Q: What does transition-state theory on optB88-vdW//r²SCAN+rVV10 give for the reaction Mo(PhEt)2 → C16H19Mo* + H* (by C-H scission; Mo(PhEt)2 = bis(ethylbenzene)molybdenum) at a full inhibitor layer of butanethiol (bound by BuSH → C4H9S* + ½ H2; 6.1 per nm²), less one molecule per cell, on bare W(110) (1.48 nm² cell, gas at 10 Pa) (remark: not checked against measurements; a structure isn't fully relaxed; an unconfirmed saddle; assumes that the H is carried off; the reference layer relaxed to a lower form; with estimated vibrations)?
A: The log10(r_net / s⁻¹) per site at 150 °C, competing reactions neglected is -11.1, the log10(r_net / s⁻¹) per site at 250 °C, competing reactions neglected is -9.6 and the log10(r_net / s⁻¹) per site at 350 °C, competing reactions neglected is -8.5.

Task: estimate the transition-state theory on rev-vdW-DF2//r²SCAN+rVV10 result for the reaction [C4H7O2]* + Hf(NMe2)4 → NMe2* + [C4H7O2]Hf(NMe2)3* (Hf(NMe2)4 = tetrakis(dimethylamido)hafnium) at a full inhibitor layer of butanoic acid (bound by nPrCOOH + OH* → C4H7O2* + H2O; 5.0 per nm²), less one molecule per cell, on a-HfO₂ (6.7 OH/nm²) (1.19 nm² surface unit cell, gas-phase pressure of 10 Pa) (remark: not checked against measurements; a higher saddle may lie on the way; from a constrained structure, not a true saddle; one patch of a glass that a learned potential made; with estimated vibrations).
Answer: log10(k/s⁻¹) from the adsorbed state at 250 °C -22.9

Task: estimate the transition-state theory on rev-vdW-DF2//r²SCAN+rVV10 result for tricarbonyl(trimethylenemethane)ruthenium adsorbed on a full inhibitor layer of 2,2,6,6-tetramethyl-3,5-heptanedione (enol) (bound by Hthd → C11H19O2* + ½ H2; 1.3 per nm²), less one molecule per cell, on clean copper (111) surface (1.48 nm² surface unit cell, gas-phase pressure of 10 Pa) (remark: not checked against measurements; the inhibitors move aside, over an unknown barrier; with estimated vibrations).
Answer: lg θeq for molecular adsorption at 250 °C, with no reactions considered -7.3

Q: What does transition-state theory on rev-vdW-DF2//r²SCAN+rVV10 give for the reaction Mo(CO)6 → Mo(CO)5* + CO* at a full inhibitor layer of thiophene (bound by thiophene → C4H3S* + ½ H2; 3.9 per nm²), less one molecule per cell, on clean (100) surface of TiN (1.78 nm² surface unit cell, gas-phase pressure of 10 Pa) (remark: not checked against measurements; the inhibitors move aside, over an unknown barrier; with estimated vibrations)?
A: The Arrhenius activation energy for reaction from the adsorbed state (250 °C) is 1.11 eV, the log10(k/s⁻¹) from the adsorbed state at 250 °C is 2.3 and the log10 of the one-way (forward) rate per site in s⁻¹ at 250 °C, with no reverse reaction is -4.9.